Simulation summary

compound & space group & method & saturation magnetic polarisation Js [T] & spin polarization P at the Fermi energy [%] \\
\hline
Mn6NiPdN2 & P4/mmm & DFT-r2SCAN & 0.027 & -2 \\
Rb3Np2ZrSe6 & C2/m & r2SCAN+rVV10 & 0.29 & 100 \\
Co3Pt2 & Fdd2 & DFT-r2SCAN & 1.24 & -66 \\
FeCoRhGa & F-43m & DFT-r2SCAN & 1.16 & 93 \\